First-principles data

Crystal  Symmetry  System  Theory  Remark  Result
CsCl-type NiAl  -  -  HISS  -  density of states within about 0.2 eV of the Fermi level 0.273 states/eV per atom; mean Fermi velocity 11.03 10⁵ m/s
trigonal NaTiS2  P-3m1  -  HSE06  -  formation energy -1.5 eV/atom
CdI2-type HfTe2  -  -  SCAN+rVV10  -  density of states within about 0.2 eV of the Fermi level 0.201 states/eV per atom; mean Fermi velocity 3.903 10⁵ m/s
monoclinic MgWSe4  P2/c  -  r²SCAN  -  volume 24 Å³/atom
tetragonal Zr2Ta3NbN2  P4mm  +1.6% biaxial strain in the (001) plane  r²SCAN  -  density of states within about 0.2 eV of the Fermi level 0.607 states/eV per atom; energy relative to the unstrained cell 7.053 meV/atom; mean in-plane stress, positive in tension 4.607 GPa
Cu2TiSe2Te  Imm2  +3% biaxial strain in the (001) plane, other dimensions held  HSE06  -  theoretical band gap 1.2 eV
RbYS2  R-3m  -  LDA  -  theoretical smallest direct gap 2.679 eV
orthorhombic SeO2Cl2  Fdd2  at 4 GPa  HSE06+D3  doubtful  hole mass (harmonic mean over directions) 2.748 m_e
monoclinic C12H9NOS2  P21/c  -  LDA  -  hole mass (harmonic mean over directions) 2.095 m_e
tetragonal TiTa2Al2  P4/mbm  -  r²SCAN  -  elastic constant C33 235.3 GPa; elastic constant C44 147.6 GPa; Poisson's ratio (Hill average) 0.227; longitudinal speed of sound in a polycrystal 5.790 km/s; transverse speed of sound in a polycrystal 3.440 km/s; elastic Debye temperature 443.2 K
monoclinic Mg3CdZn2Se6  Cm  -  PBEsol  -  formation energy -0.9 eV/atom
tetragonal Al2PSb  I-42d  -0.8% uniaxial strain along [100]  r²SCAN  doubtful  electron effective mass 0.38 m_e
Cu5Si  C2/m  on the lattice of Cu5Ge  r²SCAN  -  mean distance to the nearest neighbour 2.517 Å; mean distance from the Si site to its 12 nearest neighbours 2.564 Å
MgCd3S2Se2  R3m  -  PBEsol  -  formation energy -0.8 eV/atom
orthorhombic Au6Sn2Bi3Sb  Amm2  -  r2SCAN+SOC  -  density of states within about 0.4 eV of the Fermi level 0.413 states/eV per atom
rhombohedral GeCl3  R-3  at 2 GPa  r2SCAN+D3(BJ)  -  onset of strong absorption (10 per μm) 4.074 eV; reflectance at 589 nm 10.52 %; refractive index at 589 nm 1.960; extinction coefficient at 589 nm 0.000; refractive index at 193 nm 2.060; extinction coefficient at 193 nm 0.836